r²SCAN run on Hg2Er (P6/mmm) (remark: 4f moments left out) finished: d ln μ/d ln V of the magnetic moment μ = -0.83, bulk modulus = 74.4 GPa
r²SCAN run on Ga2Zn2Ba (I4/mmm) finished: occupation n_4p per Ga atom = 2.8, Ga 4p-band center vs. EF (occupied states) = -2.49 eV